Simulation summary

Sb(Nb) in MoNbTa2Se8 (P-6m2, No. 187) (1 in every 4 substituted) was studied in HSE06+D3(BJ) (remark: doubtful: it includes the strain energy of another functional's geometry), where its substitution energy equals 3.93 eV.